DFT results

formula	symmetry	system	theory	remark	result
BiTiO3	R3m	-	r²SCAN	-	electronic density of states near the Fermi level (within about 0.2 eV) 0.650 states/eV per atom
CrPd3	R-3m	-	r²SCAN	not the ground state	electronic density of states near the Fermi level (within about 0.2 eV) 0.967 states/eV per atom; mean carrier speed at the Fermi energy 3.467 10⁵ m/s; electron spin polarization in an energy window around EF 44.61 %; highest spin magnetic moment among all atomic sites 3.110 μB
PdAg2Sn	Fm-3m	with the lattice vectors of PdNi2Sn	RPBE	-	electronic density of states near the Fermi level (within about 0.2 eV) 0.283 states/eV per atom; mean carrier speed at the Fermi energy 11.44 10⁵ m/s
A15 triniobium aluminide	-	(001) in-plane biaxial strain of -3%	GGA-PBEsol	-	electronic density of states near the Fermi level (within about 0.2 eV) 1.190 states/eV per atom; E_strain 26.97 meV atom⁻¹; mean in-plane stress (negative in compression) -10.25 GPa
ordered Zr0.25Ti0.75Si	Pmmm	ε_[100] = +2%, uniaxial	GGA-PBEsol	-	electronic density of states near the Fermi level (within about 0.2 eV) 0.569 states/eV per atom; E_strain 2.066 meV atom⁻¹; uniaxial stress (tension positive) 2.194 GPa
Zr2C	R-3m	on the lattice of Ti2C	GGA-PBEsol	-	electronic density of states near the Fermi level (within about 0.2 eV) 0.355 states/eV per atom; mean carrier speed at the Fermi energy 4.519 10⁵ m/s
TaWMo2P4	Pmm2	-	LDA+SOC	-	electronic density of states near the Fermi level (within about 0.2 eV) 0.387 states/eV per atom
BiSn	Fm-3m	-	revTPSS	doubtful: the k-mesh, or the interpolation on it, may be too coarse	electronic density of states near the Fermi level (within about 0.2 eV) 0.621 states/eV per atom; mean carrier speed at the Fermi energy 12.76 10⁵ m/s
LiCaCu4	Cmmm	(100) in-plane biaxial strain of +0.5%	GGA-PBE	-	electronic density of states near the Fermi level (within about 0.2 eV) 0.395 states/eV per atom; E_strain 0.189 meV atom⁻¹; mean in-plane stress (negative in compression) 0.410 GPa
ordered Sb0.5As2.5Ga2	Cm	-	GGA-PBEsol	-	electronic density of states near the Fermi level (within about 0.2 eV) 0.115 states/eV per atom
ordered Zr0.5Ti0.5Se2	I-4m2	-	RPBE	-	electronic density of states near the Fermi level (within about 0.2 eV) 0.266 states/eV per atom
Hf2Ag	I4/mmm	-	r2SCAN+rVV10	-	electronic density of states near the Fermi level (within about 0.2 eV) 0.352 states/eV per atom; mean carrier speed at the Fermi energy 5.073 10⁵ m/s
ordered Hf0.25Zr0.5Ti0.25N	Pmm2	uniaxially strained by +2% along [100], zero transverse strain	GGA-PBEsol	-	electronic density of states near the Fermi level (within about 0.2 eV) 0.287 states/eV per atom
TiVO4	I-4m2	at 4 gigapascals	GGA-PBEsol	-	electronic density of states near the Fermi level (within about 0.2 eV) 0.489 states/eV per atom; electron spin polarization in an energy window around EF 86.18 %; highest spin magnetic moment among all atomic sites 0.673 μB
Mg2CdSn2S5	I4/mmm	-	GGA-PBE	-	electronic density of states near the Fermi level (within about 0.2 eV) 0.148 states/eV per atom
HfSnSe4	Cmmm	-	GGA-PBE	-	electronic density of states near the Fermi level (within about 0.2 eV) 0.207 states/eV per atom